First-principles data

| formula | space group | theory | remark | result |
|---|---|---|---|---|
| strontium bromide (SrBr2) | #85 | r2SCAN | - | computed min. direct gap 5.11 eV |
| V2SiSe5 | #166 | r2SCAN+rVV10 | the magnetic order is undecided | max. atomic moment 1.86 Bohr magnetons; saturation magnetization 0.28 T; magnitude of the spin polarization at the Fermi level 97 %; E(lowest non-FM order) − E(FM) 0.0 meV per magnetic atom |
| Ca3Co3Fe2O12 | #230 | r2SCAN+U | - | K_0 131 GPa |
| cubic AlV2O4 | - | derived from the RPA on formation and cohesion (on r2SCAN's orbitals) | - | random-phase approximation (RPA) formation energy E_f normalized per O atom -4.76 eV |
| La2CuSiN4 | P21/m | r2SCAN | - | max. atomic moment 0.30 Bohr magnetons; saturation magnetization 0.09 T; magnitude of the spin polarization at the Fermi level 99 %; E(lowest non-FM order) − E(FM) 13 meV per magnetic atom |
| Ir2Au3 | #139 | r2SCAN | - | net spin moment 0.0 μB per atom |
| Fe3Co3C | #57 | r2SCAN | - | ΔE_f 0.1 eV atom⁻¹ |
| MnGe2 | #123 | the learned potential PET-OMATPES, at its own relaxed structure and not DFT's | - | volume after relaxation with a machine learning potential 16.52 A^3/atom; MLFF-predicted E_form after MLFF relaxation -0.006 eV atom⁻¹; formation energy with respect to competing phases, with relaxations and energies from the same ML interatomic potential 152 meV/atom |